First-principles data

1. wurtzite AlN (space group P63mc), Si on Al's site next to Si on Al's site, charge 0, C1 but nearly Cs symmetry, atom: the defect's Si with the shorter distance to its nearest N, with 4 N as neighbours: r2SCAN meta-GGA highest local vibrational mode (LVM) frequency with only this atom allowed to move 599 cm-1, single-atom vibrational frequency along the axis of intermediate stiffness with all other atoms frozen 534 cm-1, single-atom vibrational frequency in the softest direction with all other atoms frozen 520 cm-1
2. amorphous Ga-Zn oxide (Ga:Zn = 1:2), Zn atom (bonded to 4 O at 1.92 to 2.03 Å), defect-free, quenched sample 3: HSE06 on r2SCAN geometries (remark: such values missed their lab check; a learned potential made the glass) electric quadrupole interaction constant C_Q(⁶⁷Zn) 20.7 MHz
3. amorphous In-Ga-Zn oxide (In:Ga:Zn = 5:1:6), Ga atom (neighbours O at 1.84, 2.01, 2.04 and 2.07 Å; H at 1.68 Å; nearest metal Zn at 2.80 Å; 1.68 Å from the defect) at an O vacancy holding two H (charge +2; as one H on metal and a hydroxyl; the missing O was bonded to 2 In and 1 Ga; nearest metals Ga at 1.8 Å, In at 2.3 Å, In at 2.4 Å, Zn at 3.4 Å and Zn at 3.7 Å): LAK on r2SCAN geometries (remark: such values missed their lab check; a learned potential made the glass) ⁷¹Ga NMR quadrupolar coupling parameter C_Q -26.6 MHz, electric-field-gradient (EFG) asymmetry η 0.64
4. baddeleyite-type hafnia, pair made of an Al atom occupying a Hf lattice site and an Al atom occupying a Hf lattice site (AlHf–AlHf), N↑ − N↓ equivalent to 1 μB at q = -1 and 0 μB at q = -2, higher-lying local minimum at q = -2: HSE06 hybrid DFT (remark: one charge is never the lowest (negative U); from an extrapolated curve; such values missed their lab check) lattice relaxation energy in charge state -1, starting from the relaxed structure of charge state -2 1.19 eV
5. amorphous Ga-Zn oxide (Ga:Zn = 1:1), Zn atom (bonded to 4 O; 3.65 Å from the defect) at an O vacancy holding one H (charge +1; as H on metal; the missing O was bonded to 1 Ga and 2 Zn; nearest metals Zn at 1.7 Å, Zn at 2.0 Å, Ga at 2.9 Å, Ga at 3.0 Å and Ga at 3.4 Å): r2SCAN meta-GGA (remark: not checked against measurements; a learned potential made the glass; without the cell's charged background, about 0.2 eV higher per unit of positive charge; with the core hole its sign may differ) initial-state contribution to the Zn 1s binding energy shift from the average over Zn atoms in the defect-free film -0.01 eV, ΔE_B(Zn 1s, initial state) with respect to the same site in the defect-free cell -0.05 eV
6. NbN (space group P-6m2), Ni migration by the vacancy mechanism, on N's site, paired with a vacancy of N, rich limits set by the pure elements or spontaneous vacancies, ignoring other compounds: optB86b-vdW on r2SCAN geometries (remark: the same calculation in r2SCAN missed its lab check; diffusion in real samples may be far faster) activation energy of diffusion with equilibrium vacancies, Nb-rich 3.71 eV, activation energy of diffusion with equilibrium vacancies, N-rich 6.38 eV
7. H transfer from adsorbed N2H4 to the surface, leaving adsorbed NH2NH, on Ir(211) already bearing 1.6 MeCp ligands per square nanometer, 1.82 nm² of surface per periodic cell: harmonic transition-state theory on RPBE//rev-vdW-DF2 (remark: any barrier to entering the layer is left out) log10 γ (reaction probability per gas-phase collision with the surface, no blocking by the layer, 300 °C) -2.3
8. a free-standing (101) film of 8 cation layers cut from polar orthorhombic (Pca21) ZrO2, polar axis c, with 3 × (O replaced by NH) on each face per 37 Å² cell: one-shot HSE06 on r2SCAN+rVV10 orbitals and geometries (remark: not checked against measurements) ΔE_bulk of the parent phase relative to the m-phase (P21/c) 62.4 meV per cation
9. SiO2 on Si(001) under 1.5% biaxial compression, added O atom (bonded to 2 Si at 1.61 to 1.62 Å with an angle of 157°; 4.1 Å into the amorphous SiO2 from the interface) at interstitial O (charge -1; spin moment 1 μB; 4.1 Å into the amorphous SiO2 from the interface) in a stack: PBEsol ΔSCF on HSE06 geometries (remark: atoms' shifts narrowly missed their lab check; one small model of the interface; includes a wider rearrangement of the stack; atoms move off their sites; a lower structure may be missing) total minus initial-state O 1s BE shift, both measured from the mean line inside the amorphous SiO2 with the defect absent -0.23 eV
10. reactant complex of the gas-phase protolysis MoCp2Cl2 + HI → MoCpCl2I + CpH, multiplicity: singlet: ωB97X-D3(BJ) separation of the hydrogen and carbon atoms between which the reaction forms a bond 3.11 Å, Mayer bond order of the H–C bond formed in the reaction 0.00
11. an extra N atom in amorphous W64B20N16, mean over cells, without zero-point energy: r2SCAN meta-GGA (remark: not checked against measurements; a site's energy may be too low, if the glass itself settled; a most stable site has a host atom moved to another place, and a lower one may have been missed; a cell of the glass isn't fully settled; a learned potential made the glass) E_sol (most stable site, per atom, vs. N2 gas) -1.15 eV
12. the reaction Ru(CH3)Cl(CO)3* + H* → RuCl(CO)3* + CH4* on Al/Ru-terminated RuAl(110): r2SCAN+rVV10//rev-vdW-DF2 (remark: this method puts whole depositions too far uphill; the slab's lower magnetic state isn't used) Δ_rE for separately adsorbed species 0.21 eV
13. corundum (aluminum oxide), pair made of an Y atom occupying an Al lattice site and a Hf atom occupying an Al lattice site (YAl–HfAl), charge state -1: r2SCAN meta-GGA net Bader charge of one oxygen atom located 1.4 Å from the centre of the defect -1.51 e, net Bader charge of one oxygen atom located 2.2 Å from the centre of the defect -1.61 e, net Bader charge of one aluminum atom located 2.3 Å from the centre of the defect 2.32 e, net Bader charge of one aluminum atom located 2.4 Å from the centre of the defect 2.50 e, net Bader charge of one oxygen atom located 2.4 Å from the centre of the defect -1.54 e, net Bader charge of one oxygen atom located 2.6 Å from the centre of the defect -1.64 e
14. a-InZnO (In:Zn = 1:1), Zn atom (bonded to 4 O at 1.90 to 2.02 Å), quenched structure 7, no defects: r2SCAN meta-GGA (remark: such values missed their lab check; a learned potential made the glass) electric quadrupole interaction constant C_Q(⁶⁷Zn) 14.5 MHz, electric-field-gradient (EFG) asymmetry η 0.71
15. TiO2(001) (anatase, hydroxylated, terminal OH at 4.7 nm⁻²), surface Ti atom (bonded to 5 O, and to N of the adsorbate; 1.6 Å below the adsorbate-free surface's top heavy atom) beside intact adsorbed 1,2,4-triazole, coverage 0.78 × 10¹⁴ cm⁻²: PBEsol ΔSCF on r2SCAN+rVV10 geometries (remark: the real surface's full reconstruction is left out; less sure for a transition metal in a compound) Ti 2p3/2 core-level shift with respect to the substrate line 0.06 eV
16. zinc blende GaN with Mg on 18.8% of the cation sites and compensating vacancies on 6.25% of the N sites, stress-free, one quasi-random Ga39Mg9N45 cell: DFT-LDA (remark: not checked against measurements) energy above the wurtzite phase 35.7 meV per formula unit
17. Pca2₁ HfO2 with 6.25% La on cation sites, compensated by vacancies on 1.56% of O sites, film constrained in plane to the (111) net of the polar phase, biaxially strained by -2%, own lowest-energy orientation, alloy modeled by one Hf30La2O63 SQS: HSE06 on r2SCAN+rVV10 geometries (remark: not checked against measurements) calculated band gap E_g (counting any defect levels) 5.23 eV
18. atomic Cl adsorbed on Ni/Si-terminated NiSi(111) precovered with 5.2 CH3 per nm², 1.16 nm² cell: rev-vdW-DF2 closest Cl(ads)–Si(surf) contact 2.35 Å, closest Cl(ads)–Ni(surf) contact 2.41 Å
19. initially bare Si(100), with buckled dimers (p(2×2)), then modified (added HBr: 0.8 per nm²), recoil ejection of SiH from the surface, kick along the outward normal to the group SiH as a whole, which has 3 Si-Si bonds to the surface and whose Si lies 2.02 Å below the highest atom, 1.18 nm² cell at 0 K: r2SCAN meta-GGA (remark: this method missed its lab check on differences between elements' cohesive energies) energy to remove a neutral SiH fragment to infinity without any relaxation 6.72 eV
20. AsH3 on pristine TiN(111) with an outermost Ti layer, adsorbed without dissociation, 1.08/nm²: r2SCAN+rVV10 (remark: this method missed its lab check; the slab's magnetism is unchecked; the slab's magnetism is probably much exaggerated; at best metastable, as a reacted form is lower in r2SCAN+rVV10) adsorption energy (negative if bound) -1.02 eV
21. otherwise H-covered Ge(110), reaction SiF4(g) → SiF3* + F* (dissociative adsorption) at two bonded surface atoms (bare Ge and bare Ge), 1.36 nm² cell: RPBE//r2SCAN+rVV10 (remark: r2SCAN+rVV10 missed its lab check on barriers; a higher saddle may lie on the way) barrier height referenced to the adsorbed state 1.02 eV, E_TS relative to separated reactants 1.21 eV, reverse activation energy 1.04 eV, overall kinetic barrier (largest cumulative energy climb between any state and a later one) 1.21 eV
22. rock-salt magnesium oxide, pair made of a Sc atom occupying a Mg lattice site and an Al atom occupying a Mg lattice site (ScMg–AlMg), charge +1, spin 1/2, about C2v symmetry, nucleus: O with 1 Al at 1.93 Å, 4 Mg at 2.05 to 2.35 Å and 1 Sc at 2.20 Å, 2.2 Å from the atom with the most spin, mean of 2 alike: HSE06 hybrid DFT smallest-magnitude principal value of the ¹⁷O hyperfine tensor -9.23 MHz, ¹⁷O principal hyperfine coupling constant (middle by magnitude) -9.25 MHz, largest-magnitude principal value of the ¹⁷O hyperfine tensor -18.5 MHz, core-polarization contribution to the ¹⁷O isotropic hyperfine coupling constant 1.02 MHz
23. low-cristobalite SiO2(101) (single-silanol coverage: 4.9 nm⁻²), band of the bend of OH bonded to Si (the higher in wavenumber of 2 such; one mode per cell) at the reacting site after the step O-H* + Hf(OMe)4 → O-Hf(OMe)3* + MeOH, cell covering 1.6 square nanometres: DFT (PBEsol) (remark: not checked against measurements; the product may have lower forms) I_IR per cell (E ⊥ surface) 3.8 km/mol
24. pristine Pd(111), ordered monolayer of the phosphonic acid C6H7O3P (R-PO(OH)2 → RPO3H* + ½ H2, R = phenyl), 4.36 molecules/nm², 2 per cell: BEEF-vdW on rev-vdW-DF2 geometries (remark: not checked against measurements; r2SCAN+rVV10's magnetism here may be an artefact; without spin, though the layer may be magnetic) energy change per molecule on reaction of the gas with the uncoated surface (negative if energy is released) -0.59 eV
25. unsupported 6-cation-layer ZrO2 (-111) slab cleaved from the monoclinic P21/c phase, clean surfaces, 1 Ba substituting for Zr and 1 O vacancy per 44 Å² cell, dopants in the surface cation layer: r2SCAN+rVV10 (remark: not checked against measurements; the k-mesh can miss a band edge) ionisation energy I for the face near the dopant sites 5.10 eV, energy from the valence band maximum to the vacuum level at the far face 6.85 eV, electron affinity of the surface near the dopants 1.20 eV, depth of the conduction band minimum below the vacuum level of the far face 2.96 eV, calculated band gap E_g (counting any surface states) 3.90 eV
26. beta-silicon nitride (space group #176), pair made of a Ti atom occupying a Si lattice site and a C atom occupying a Si lattice site (TiSi–CSi), N↑ − N↓ equivalent to 0 μB at q = 0 and 1 μB at q = -1, higher-lying local minimum at q = 0: r2SCAN meta-GGA mass-weighted lattice relaxation ΔQ between the 0 and -1 charge states 1.00 amu^½ Å, maximum atomic displacement between charge states 0 and -1 0.09 Å
27. amorphous indium gallium zinc oxide with an atomic ratio of In:Ga:Zn = 3:2:1, Ga atom (bonded to 4 O; to 5 O without the defect; 3.28 Å from the defect) at interstitial H (charge -1; as a hydroxyl; nearest metals Zn at 2.2 Å, Zn at 2.4 Å, Zn at 2.5 Å, In at 3.0 Å and In at 3.1 Å): r2SCAN meta-GGA (remark: such values missed their lab check; a learned potential made the glass; the structure isn't a minimum in HSE06; it may ionize in a larger cell; metals trap two of the electrons, and in HSE06 such forms are almost never as stable as charge +1) ⁷¹Ga NMR quadrupolar coupling parameter C_Q 23.6 MHz, electric-field-gradient (EFG) asymmetry η 0.85
28. Ta2N (space group P-31m), Ar trapped at a vacancy of N, the lowest of the inequivalent N sites, Ar next to 4 Ta and 2 N, host Ta displaced off the lattice sites: r2SCAN meta-GGA closest Ar-Ta contact 2.33 Å, closest Ar-N contact 2.80 Å, Ar–vacancy distance (vacancy on the nearest ideal N site) 0.98 Å, d(Ar–nearest vacant Ta site) 1.6 Å
29. amorphous indium gallium zinc oxide with an atomic ratio of In:Ga:Zn = 1:3:6, In atom (bonded to 5 O; 3.81 Å from the defect) at an O vacancy with one H 4.2 Å away (charge -1; as H on metal; the missing O was bonded to 1 Ga and 3 Zn; the metals nearest to the vacant site are Zn at 1.4 Å, Zn at 1.4 Å, Zn at 1.6 Å, Zn at 3.4 Å and Zn at 3.4 Å): HSE06 on r2SCAN geometries (remark: such values missed their lab check, which had only other elements; a learned potential made the glass; metals trap two of the electrons, and in HSE06 such forms are almost never as stable as charge +1) ¹¹⁵In quadrupole coupling C_Q (eQV_zz/h) 227 MHz
30. bilayer of H-MoSTe (S-Mo-Te from the bottom) sliding from AbA BcB to AbA CaC stacking, stacking notation starts at the bottom, capitals mark anions: HSE06-D3(BJ) on r2SCAN+rVV10 geometries (remark: not checked against measurements; rough, as the gap is nearly or fully closed) change in the vacuum-to-vacuum electric potential difference, top minus bottom 95.9 mV, 2D ferroelectric polarization (half the magnitude of the out-of-plane dipole change per area on switching) 0.425 pC/m
31. *Mo(CO)5 → *Mo(CO)4 + *CO on β-Mo2N(001) (Mo/N-terminated): harmonic transition-state theory on optB88-vdW//rev-vdW-DF2 (remark: the same calculation in rev-vdW-DF2 missed its lab check on barriers; only an estimate, as no saddle converged) log10 of the rate constant of the forward reaction in s⁻¹ at 200 °C 11.3, log10 of the rate constant of the forward reaction in s⁻¹ at 300 °C 11.5, log10 of the rate constant of the forward reaction in s⁻¹ at 400 °C 11.6
32. Pd at the bcc Mo Σ9 (221)[1-10] symmetric tilt GB, Γ = 1/0.89 atoms/nm²: r2SCAN meta-GGA (remark: not checked against measurements) surface binding energy of the solute relative to a substitutional site in bulk Mo, negative for binding, at the most stable site on either fracture surface -1.97 eV